{"formula": "Nb3 Sn2 Ti3", "sg": "R32", "case": "119Sn Mössbauer spectroscopy", "xc": "DFT-r2SCAN", "chemical isomer shift of tin relative to SnO2 or CaSnO3 [mm/s]": 1.45, "quadrupole splitting (QS) at the Sn site [mm/s]": -0.01, "V_zz at the Sn nucleus [×10²¹ V/m²]": 0.158, "EFG asymmetry (Sn)": 0.00}
{"formula": "Au3SnP7", "sg": "P21/m", "xc": "DFT-r2SCAN", "pressure derivative of the band gap [meV/GPa]": -4.6, "calculated hydrostatic deformation potential of the gap (dE_g/dlnV) [eV]": 0.44, "calculated direct-gap volume deformation potential a_V [eV]": -0.16, "B [GPa]": 93.7}
{"formula": "Cu4 La3 Si4", "sg": "Immm", "xc": "DFT-r2SCAN", "Im ε_inter at ħω = 3 eV": 12, "Im ε_inter at ħω = 5 eV": 8.2}
{"formula": "Hf1 Mg4 Pt15", "sg": "P4/mmm", "xc": "DFT-r2SCAN", "L*": 84, "a* coordinate in CIELAB color space": -4, "yellowness (b*)": 1, "chroma (C*_ab)": 4}
{"formula": "Cs2Zn2O3", "sg": "C2/m", "xc": "DFT-r2SCAN", "effective mass of electrons [m_0]": 0.34}
{"formula": "Sc2TeSe", "sg": "P63/mmc", "xc": "DFT-r2SCAN", "Im ε_inter at ħω = 0.5 eV": 62, "Im ε_inter at ħω = 0.75 eV": 43, "Im ε_inter at ħω = 1 eV": 24, "Im ε_inter at ħω = 1.25 eV": 17, "Im ε_inter at ħω = 1.5 eV": 18, "Im ε_inter at ħω = 2 eV": 8.0}
{"formula": "In3SBr7", "sg": "P3m1", "xc": "r²SCAN+rVV10", "ΔE_f [eV atom⁻¹]": -0.96}
{"formula": "Ca1 F1 H1", "sg": "F-43m", "xc": "DFT-r2SCAN", "mean Bader basin volume V_Bader of Ca [Å3]": 12.4, "mean Bader basin volume V_Bader of H [Å3]": 12.3, "mean Bader basin volume V_Bader of F [Å3]": 15.2}